First-principles data

[r2SCAN] Si dangling bond with back-bonds to two Si and one Ge near the interface between the HfO2/SiO2 bilayer and Si0.75Ge0.25(001) pseudomorphic to Si, 0.4 Å into the Si0.75Ge0.25 from interface 1, the upper (001) face of Si0.75Ge0.25 against SiO2, total charge 0, reaction: among the atoms of Si• + HF, a step that breaks Ge-Si, Hf-F and O-H and forms Si-F and Si-H (remark: one path at one site in one model; not checked against measurements): energy of reaction (final minus initial state) = 0.80 eV
[PBEsol] Al (Fm-3m), interstitial B at the 1/2⟨110⟩ 60° dislocation, Burgers vector 1/2⟨110⟩, line along ⟨110⟩, glide plane (111), one defect per 8.5 Å of line: nearest-neighbor distance of B at the dislocation core = 2.18 angstrom, Löwdin atomic charge of B at the dislocation core = -0.83 e, core-centre distance of the minimum-energy site = 1.5 angstrom, excess Voronoi volume of the lowest-energy site, evaluated in the undecorated dislocation core = 2.8 %
[r2SCAN+rVV10//rev-vdW-DF2] the reaction CHOH* → COH* + H* on Si-terminated IrSi(011) (axes b < a < c) (remark: not checked against measurements): reaction energy relative to isolated adsorbed species, without coadsorbate interactions = 0.14 eV
[DD-RSH-CAM] rutile magnesium fluoride, N on the F site (N_F) (remark: a further charge may be stable): maximum stable charge state, q_max = 3 e, lowest thermodynamically stable charge state = -2 e
[optB88-vdW//rev-vdW-DF2] Me-amd adsorbed on Al/Ni-terminated NiAl(110) precovered with 4.9 CN per nm², 1.64 nm² cell, Me-amd: N,N'-dimethylacetamidinate (remark: the same calculation in rev-vdW-DF2 missed its lab check on clean surfaces): reaction energy to form it from the gases CH4, NH3 and H2 = 2.54 eV
[LAK on r2SCAN geometries] amorphous InGaZnO4, O atom (bonded to 2 Ga and 1 Zn at 1.84 to 1.92 Å), defect-free, quenched sample 4 (remark: such values missed their lab check; a learned potential made the glass): NQCC C_Q for ¹⁷O = 4.36 MHz
[HSE06 + transition-state theory with a kT/h prefactor] Ga dangling bond back-bonded to three N atoms near the interface of SiO2 on the polar faces of GaN, 0.7 Å into the GaN from interface 1, the Ga face, (0001), of GaN against SiO2, total charge 0, reaction: Ga• + H2 → Ga-H + H (remark: one path at one site in one model; the released atom ends up bonded, not free; an end point may not be fully relaxed; not checked against measurements): log10 k_f (k_f in s⁻¹, ZPE-corrected) at 125 °C = 2.4, log10 k_f (k_f in s⁻¹, ZPE-corrected) at 400 °C = 6.9
[r2SCAN on HSE06 geometries] diamond cubic silicon, Au–F defect pair (Au_Si–F_i), charge 0, spin 1, about Cs symmetry, nucleus: Si with 4 Si at 2.34 to 2.36 Å, 3.73 Å from the atom with the most spin, mean of 2 alike (remark: the ground state is unsure): spin-up minus spin-down electron count in the atom's Voronoi cell = 0.041 electrons
[rev-vdW-DF2] sublimation 1/2 Mn2(C4H14NSi2)4(s) → MnC8H28N2Si4(g) (C4H14NSi2 has SMILES C[SiH](C)[N-][SiH](C)C), molecular crystal, space group P-1, 1 formula unit per primitive cell (remark: this method missed its lab check on differences between like compounds; the crystal's bond lengths may be wrong, to judge by measurements; this functional's sublimation energies depend on the pseudopotentials): magnitude of the static lattice energy (vibrations neglected) = 181.1 kJ mol⁻¹, enthalpy of sublimation at 298 K, estimated as the static sublimation energy minus 2RT = 176.1 kJ mol⁻¹
[HISS] monoclinic hafnium oxide (#14), Cd on the Hf site (Cd_Hf), net spin 0 μB at charge 0 and 1 μB at charge -1 (remark: a lower electronic state was found; one charge is never the lowest (negative U); one vibration describes it poorly; the host also self-traps holes; from an extrapolated curve; such barriers missed their lab check, and real ones can be far lower): hole capture barrier from Marcus theory (initial charge state -1) = 0.23 eV
[r2SCAN] amorphous In-Ga-Zn oxide (In:Ga:Zn = 3:1:1), In atom (with a share of the trapped electrons; neighbours O at 2.13, 2.13 and 2.49 Å; nearest metal In at 2.95 Å; 2.92 Å from the defect) at interstitial H (charge -1; as a hydroxyl; nearest metals In at 2.7 Å, In at 2.7 Å, In at 2.9 Å, In at 3.0 Å and Ga at 3.0 Å) (remark: not checked against measurements; a learned potential made the glass; metals trap two of the electrons, and in HSE06 such forms are almost never as stable as charge +1; without the cell's charged background, about 0.2 eV higher per unit of positive charge; with the core hole its sign may differ): initial-state In 1s core-level binding energy shift relative to the In average in the defect-free film = 0.64 eV, change in the atom's initial-state In 1s binding energy on introducing the defect = 0.63 eV
[LAK] interstitial H in a stack of amorphous Al2O3 between W(110) electrodes with 6.2 more O per nm², 3.8 Å inside the electrode from interface 1, 8.8×10¹³ per cm² (remark: one site in one model; not checked against measurements): formation energy at the metal gate Fermi level, chemical potential from H2 molecules = 0.94 eV